Calculated properties

In2Si2O7 (P21/c), (010) surface | r²SCAN | ionization potential (semilocal DFT) 7.92 eV | electron affinity (semilocal DFT) 4.33 eV